According to r2SCAN+rVV10, orthorhombic ordered In0.2Al0.8Sb [Imm2, no. 44] (at 600 kelvin) has a 100 × F_cubic/F_harmonic at classical thermal displacements of 24, a four-phonon share of heat-carrying phonon scattering in per cent of 23 and a percentage contribution of tunneling to thermal conductivity of 2.

According to r²SCAN, orthorhombic strontium tetraborate [Pmn21, no. 31] (at 600 kelvin) has a 100 × F_cubic/F_harmonic at classical thermal displacements of 14, a four-phonon share of heat-carrying phonon scattering in per cent of 8 and a percentage contribution of tunneling to thermal conductivity of 14.